Simulation summary

reduced-density amorphous InGaZnO4 (ρ = 5.24 g cm⁻³), O atom (bonded to 1 In, 1 Ga and 1 Zn at 1.85 to 2.07 Å), quenched sample no. 2, free of defects | LAK on r2SCAN geometries (remark: such values missed their lab check; a learned potential made the glass) | ¹⁷O quadrupolar coupling constant C_Q 4.02 MHz